compound & symmetry & system & theory & remark & result \\
\hline
Gd/Nb co-substituted HfO$_{2}$ (monoclinic, P21/c) with cation fractions of 12.5% and 12.5%, respectively & - & zero pressure, one Hf$_{24}$Gd$_{4}$Nb$_{4}$O$_{64}$ SQS & r²SCAN+rVV10 & - & effective coordination of Gd atoms 6.7; average bond distance of Gd to its bonded neighbors 2.271 Å; effective coordination of Hf atoms 6.7; average bond distance of Hf to its bonded neighbors 2.130 Å; effective coordination of Nb atoms 6.3; average bond distance of Nb to its bonded neighbors 2.041 Å \\
the gas-phase dissociative electron attachment e⁻ + SO(OH)2 → SO2(OH)⁻ + H & - & parent molecule: sulfurous acid & CCSD(T)//ωB97X-D3(BJ) & not checked against measurements & thermodynamic energy threshold E$_{thr}$ at 0 K 0.45 eV \\
perovskite CaTiO3 with 1 La for Ca and 1 Ga for Ti in 8 formula units & - & one quasi-random cell, stress-free, space group P1, pseudocubic axes a ≤ b ≤ c & PBEsol & the same calculation in PBEsol on the r2SCAN+rVV10 structure missed its lab check & ion-clamped dielectric constant in the a direction 5.94; optical dielectric constant along the b axis 5.93; ε$_{∞}$ along c 5.94 \\
wurtzite AlN co-doped with In (4.17% of cation sites) and Gd (4.17% of cation sites) & - & fully relaxed, single Al$_{44}$In$_{2}$Gd$_{2}$N$_{48}$ SQS, single domain & LDA & not checked against measurements & C$_{11}$ 359 GPa; C$_{12}$ 142 GPa; C$_{13}$ 116 GPa; C$_{33}$ 342 GPa; C$_{44}$ 103 GPa \\
W & Im-3m & Fe on W's site at the 1/2⟨111⟩ screw dislocation, Burgers vector 1/2⟨111⟩, line along ⟨111⟩, one defect per 8.2 Å of line & r²SCAN on PBEsol geometries & this method missed its lab check & binding energy to the dislocation (positive = attractive) 0.50 eV \\
gas-phase dissociative electron attachment e⁻ + SbH2(SMe) → SbH2⁻ + SMe & - & - & CCSD(T)//ωB97X-D3(BJ) & not checked against measurements & thermodynamic energy threshold E$_{thr}$ at 0 K 1.00 eV \\
Mo(110) with adsorbed COS and no other surface species or termination layer & - & adsorbed as the whole molecule, 0.89 per square nanometre & rev-vdW-DF2 & the same calculation in r2SCAN+rVV10 missed its lab check; partly dissociated, with a bond stretched by over 18%; at best metastable, as a reacted form is lower in r2SCAN+rVV10 & binding energy to the surface (negative if bound) -2.81 eV \\
one Ga atom on free-standing pristine monolayer GaS & - & where it lands & r²SCAN+rVV10 & this method missed its lab check & out-of-plane distance from the center plane of the sheet 4.25 Å \\